DFT results

[harmonic transition-state theory on optB88-vdW//rev-vdW-DF2] dissociation step *CCC → *C2 + *C on the (110) facet of CoAl terminated by both Al and Co (remark: the same calculation in rev-vdW-DF2 missed its lab check on barriers; the program warned about an electronic state): log10(k_rev/s⁻¹) at 300 °C, per site at unit coverages = 1.3
[harmonic transition-state theory on rev-vdW-DF2] reaction SiH4* → SiH3* + H* on Si-terminated IrSi(011) (axes b < a < c) precovered with 4.4 PF3 per nm², 1.57 nm² cell (remark: this method missed its lab check on clean surfaces' barriers; an adsorbed state may be short-lived; the saddle is mainly another motion than the bond's breaking): log10(k_rev/s⁻¹) at 300 °C, per site at unit coverages = 6.5
[harmonic transition-state theory on rev-vdW-DF2] Al(CH3CH(CH2)CH3)(CH3)_ads → Al(CH3)_ads + CH3CH(CH2)CH3_ads on Al-terminated D023-ZrAl3(110) (remark: this method missed its lab check on barriers; no saddle, as the path falls straight to the products): log10(k_rev/s⁻¹) at 300 °C, per site at unit coverages = 10.6
[harmonic transition-state theory on RPBE//rev-vdW-DF2] reaction SiCl2F2* → SiCl2F* + F* on Si-terminated ZrSi2(021) (axes c < a < b) (remark: DFT didn't follow the whole path): log10(k_rev/s⁻¹) at 300 °C, per site at unit coverages = -0.4, log10 of the reactive sticking probability at 300 °C = -14.4
[harmonic transition-state theory on r2SCAN+rVV10//rev-vdW-DF2] on Mo(110), the step Mo(cyclo-CCHCHCHCH)(CO)2(NO)(a) → Mo(CO)2(NO)(a) + cyclo-CCHCHCHCH(a) (remark: the same calculation in rev-vdW-DF2 missed its lab check on barriers; the barrier may be far too high, as the path may not begin at the reactant's lowest pose): log10(k_rev/s⁻¹) at 300 °C, per site at unit coverages = 0.7
[harmonic transition-state theory on optB88-vdW//rev-vdW-DF2] the reaction Al(CH3)3* → Al(CH3)2* + CH3* on Al/Ni-terminated NiAl(110) precovered with 5.3 CH3 per nm², 0.94 nm² cell (remark: the same calculation in rev-vdW-DF2 missed its lab check on clean surfaces' barriers; the saddle has no imaginary mode on a rigid slab): log10(k_rev/s⁻¹) at 300 °C, per site at unit coverages = 9.0
[harmonic transition-state theory on rev-vdW-DF2] reaction Ru(cymene)(chd)* + O* → Ru(cyclo[C(C(CH3)2)CHCHC(CH3)CHCH])(chd)* + OH* on Ru(10-11), chd: 1,3-cyclohexadiene, cymene: p-cymene (remark: this method missed its lab check on barriers; an adsorbate's ring lies on the surface, and has nearly left its metal): log10(k_rev/s⁻¹) at 300 °C, per site at unit coverages = -24.9
[harmonic transition-state theory on r2SCAN+rVV10//rev-vdW-DF2] surface reaction SiH2Cl2* → SiHCl2* + H* on the silicon-terminated (111) face of C54-phase TiSi2 at an initial CH3CH(CH3)O coverage of 4.4 per nm², 1.36 nm² cell (remark: the same calculation in rev-vdW-DF2 missed its lab check on clean surfaces' barriers; the surface itself rearranges; the layer rearranges into a higher form than its reference, and a lower one may exist; an adsorbed state may be short-lived; the layer has a lower arrangement that the search missed; counts from the reactant's rearranged layer; the top may be too high, as its layer is in a higher form than the reactant's; the search may have missed a lower arrangement of the layer; getting through the layer probably has a higher barrier): log10(k_rev/s⁻¹) at 300 °C, per site at unit coverages = 7.1
[harmonic transition-state theory on r2SCAN+rVV10//rev-vdW-DF2] elementary step Rh(hfac)* → Rh* + hfac* on the Rh(100) surface, hfac: hexafluoroacetylacetonate (remark: the same calculation in rev-vdW-DF2 missed its lab check on barriers): log10(k_rev/s⁻¹) at 300 °C, per site at unit coverages = 9.4
[harmonic transition-state theory on optB88-vdW//rev-vdW-DF2] reaction Mo((CH3)3CN)2(N(CH3)2)(NH2)* → Mo((CH3)3CN)2(HN(CH3)2)(NH)* on Mo/N-terminated β-Mo2N(001) (remark: the same calculation in rev-vdW-DF2 missed its lab check on barriers): log10(k_−1/s⁻¹), reverse step, T = 300 °C = 8.7
[harmonic transition-state theory on rev-vdW-DF2] N2H4 + CH3O → CH3OH + NH2NH reaction with all species adsorbed on Hf/N-terminated HfN(100) (remark: this method missed its lab check on barriers): log10(k_rev/s⁻¹) at 300 °C, per site at unit coverages = 12.2
[harmonic transition-state theory on rev-vdW-DF2] SiHCl3* → SiHCl2* + Cl* on Ni/Si-terminated NiSi(111) with 8.6 preadsorbed CO per nm², 1.16 nm² cell (remark: this method missed its lab check on clean surfaces' barriers; the surface itself rearranges; the layer rearranges into a higher form than its reference, and a lower one may exist; the barrier may be too high, as the path starts above the reactants' lowest state; further bonds break past the saddle): log10(k_rev/s⁻¹) at 300 °C, per site at unit coverages = -7.5
[harmonic transition-state theory on rev-vdW-DF2] SiHI3* dissociation to SiI3* + H* over the hexagonal MoSi2(10-11) surface with Si termination (remark: this method missed its lab check on barriers; the surface itself rearranges; an adsorbate has partly split; the saddle is mainly another motion than the bond's breaking; further bonds break past the saddle): log10(k_rev/s⁻¹) at 300 °C, per site at unit coverages = 0.4
[harmonic transition-state theory on rev-vdW-DF2] the reaction Si3H8* → SiH3SiHSiH3* + H* on Si-terminated CoSi2(111) precovered with 1.3 iPr-amd per nm², 1.49 nm² cell, iPr-amd: N,N'-diisopropylacetamidinate (remark: this method missed its lab check on clean surfaces' barriers; an adsorbed state may be short-lived): log10(k_rev/s⁻¹) at 300 °C, per site at unit coverages = 0.0
[harmonic transition-state theory on r2SCAN+rVV10//rev-vdW-DF2] ALD surface step NH3* + F* → NH2* + HF* on Ir(211) with 12.8 nm⁻² of preadsorbed F, 1.09 nm² cell (remark: the same calculation in rev-vdW-DF2 missed its lab check on clean surfaces' barriers; the layer rearranges into a higher form than its reference, and a lower one may exist; an adsorbed state may be short-lived): log10(k_rev/s⁻¹) at 300 °C, per site at unit coverages = 3.1
[harmonic transition-state theory on rev-vdW-DF2] reaction Co(tmeda)Cl2* + Si(CH3)3* → Co(tmeda)Cl* + SiCl(CH3)3* on Co(0001), tmeda: tetramethylethylenediamine (remark: this method missed its lab check on barriers; a pose with a barely broken bond is lower; the barrier may be far too high, as the path may not begin at the reactant's lowest pose; the path may not begin at the reactant's pose; only an estimate, as no saddle converged): log10(k_rev/s⁻¹) at 300 °C, per site at unit coverages = 3.0
[harmonic transition-state theory on r2SCAN+rVV10//rev-vdW-DF2] reaction Al(EtCp)Cl* → AlCl* + (EtCp)* on Al/Ru-terminated RuAl(110) (remark: the same calculation in rev-vdW-DF2 missed its lab check on barriers; the slab's lower magnetic state isn't used): log10(k_rev/s⁻¹) at 300 °C, per site at unit coverages = 8.0
[harmonic transition-state theory on optB88-vdW//rev-vdW-DF2] reaction Si3H8* → SiH3SiH2* + SiH3* on Ru/Si-terminated CsCl-type RuSi(110) precovered with 6.2 CO per nm², 0.97 nm² cell (remark: the same calculation in rev-vdW-DF2 missed its lab check on clean surfaces' barriers; the barrier may be too high, as the path starts above the reactants' lowest state; the saddle has no imaginary mode on a rigid slab; the surface itself rearranges): log10(k_rev/s⁻¹) at 300 °C, per site at unit coverages = -5.3, log10 of the reactive sticking coefficient at 300 °C, neglecting site blocking by the layer = -5.4
[harmonic transition-state theory on optB88-vdW//rev-vdW-DF2] the reaction SiH2(CH3)2* → SiH(CH3)2* + H* on Pt(111) (remark: the same calculation in rev-vdW-DF2 missed its lab check on barriers; it probably has a faster way to split; no saddle was found on the path; a reactant or product has no intact minimum): log10(k_rev/s⁻¹) at 300 °C, per site at unit coverages = 1.2
[harmonic transition-state theory on r2SCAN+rVV10//rev-vdW-DF2] the reaction Ni(CH3N(CH3)CH2C(CH3)O)* → Ni* + CH3N(CH3)CH2C(CH3)O* on Al-terminated Ni2Al3(10-11) (remark: the same calculation in rev-vdW-DF2 missed its lab check on barriers; the saddle has no imaginary mode on a rigid slab; a lower minimum than the products' lies just after the saddle; an earlier saddle may be higher): log10(k_rev/s⁻¹) at 300 °C, per site at unit coverages = 3.8
[harmonic transition-state theory on optB88-vdW//rev-vdW-DF2] dissociation of adsorbed Si2H6 into adsorbed SiH3SiH2 and H on the F-covered, Si-terminated Mo3Si(110) surface (17.7 F nm⁻²), 1.35 nm² cell (remark: the same calculation in rev-vdW-DF2 missed its lab check on clean surfaces' barriers; the surface itself rearranges; the layer rearranges into a higher form than its reference, and a lower one may exist; an adsorbed state may be short-lived): log10(k_rev/s⁻¹) at 300 °C, per site at unit coverages = 4.0